Simulation summary

LAK on r2SCAN geometries gives an O atom (bonded to 3 Ga; 3.79 Å from the defect) at interstitial H (charge -1; as a hydroxyl; nearest metals Zn at 2.3 Å, Ga at 2.3 Å, Ga at 2.4 Å, Ga at 2.7 Å and Ga at 3.0 Å) in amorphous ternary oxide containing gallium and zinc in a mole ratio of 5 to 1 (remark: such values missed their lab check; a learned potential made the glass; metals trap two of the electrons; includes a lasting rearrangement of the glass) a ¹⁷O quadrupolar coupling constant C_Q of 3.84 MHz.

LAK on r2SCAN geometries gives an O atom (bonded to 2 In and 1 Ga at 1.89 to 2.20 Å) in amorphous ternary oxide containing indium and gallium in a mole ratio of 3 to 1 (pristine, quenched model 8) (remark: such values missed their lab check; a learned potential made the glass) a ¹⁷O quadrupolar coupling constant C_Q of 4.59 MHz.